According to SevenNet-l3i5 (machine-learned potential), rhombohedral Sn$_{3}$SbO$_{4}$F$_{3}$ (space group R3, No. 146) has an elastic constant C$_{44}$ of 12.35 GPa, a Poisson's ratio (Hill) of 0.180, a v$_{L}$ (polycrystal) of 2.343 km/s, a transverse acoustic velocity v$_{T}$ in polycrystalline form of 1.464 km/s and a Θ$_{D}$ (elastic) of 175.9 K.

At the DFT-r2SCAN level, tetragonal CoLaSi (space group P4/nmm, No. 129) (in the unit cell of YCoSi) shows a lowest zone-centre optic mode frequency (negative when imaginary) of 102.5 cm-1.

At the DFT (LDA) level, In₂GaAlAs₄ (space group P-4m2) shows a formation energy from the elements of -0.3 eV atom⁻¹.

At the RPA@r²SCAN level, rhombohedral SnHfLaNaO$_{6}$ (space group R3, No. 146) (remark: doubtful: it includes the strain energy of another functional's geometry) shows a formation energy from the elements of -2.9 eV atom⁻¹.